Calculated properties

crystal & symmetry & functional & result \\
\hline
Pb2EuS3 & P-3m1 & HSE06 & theoretical band gap 1.02 eV \\
CrPd4Au2 & P1 & r2SCAN & states at Fermi level with spin-orbit coupling 0.90 per eV per atom \\